First-principles data

| formula | theory | remark | result |
|---|---|---|---|
| the reaction Ni(CH2CHCH2)(Cp)* → Ni(CH2CHCH2)* + (Cp)* on Al/Ni-terminated NiAl(110) | rev-vdW-DF2 | the saddle is mainly another motion than the bond's breaking | breaking Ni-C bond distance at the TS 2.04 Å; abs(ν_imag) at the TS, rigid slab 51 1/cm; Bader charge on the adsorbate in the transition state (net) -0.60 e; ΔZPE‡ (forward) -0.16 eV |
| formation of Ni(NO)* and cyclo[CCHCHCHCH]* from Ni(cyclo[CCHCHCHCH])(NO)* on the NiSi2(111) surface terminated by Si atoms | rev-vdW-DF2 | - | breaking Ni-C bond distance at the TS 2.86 Å; abs(ν_imag) at the TS, rigid slab 56 1/cm; Bader charge on the adsorbate in the transition state (net) -0.95 e; ΔZPE‡ (forward) -0.06 eV |
| surface step Ni(C2H5)Cl* + H* → NiCl* + C2H6* on the (111) face of nickel | rev-vdW-DF2 | the saddle is only one stage's, and another may be higher; DFT didn't follow the whole path | breaking Ni-C bond distance at the TS 2.00 Å; forming C-H bond distance at the TS 1.61 Å; abs(ν_imag) at the TS, rigid slab 449 1/cm; Bader charge on the adsorbate in the transition state (net) -0.21 e; ΔZPE‡ (forward) 0.02 eV |
| reaction NiCp(NO)* → Ni(NO)* + (Cp)* on Ni/Si-terminated NiSi(111) | rev-vdW-DF2 | DFT didn't follow the whole path | breaking Ni-C bond distance at the TS 2.55 Å; abs(ν_imag) at the TS, rigid slab 68 1/cm; Bader charge on the adsorbate in the transition state (net) -2.04 e; ΔZPE‡ (forward) -0.07 eV |
| the reaction Ni(CO)* → Ni* + CO* on Ni-terminated δ-Ni2Si(100) (axes b < a < c) | rev-vdW-DF2 | - | breaking Ni-C bond distance at the TS 2.55 Å; abs(ν_imag) at the TS, rigid slab 56 1/cm; Bader charge on the adsorbate in the transition state (net) -0.32 e; ΔZPE‡ (forward) -0.02 eV |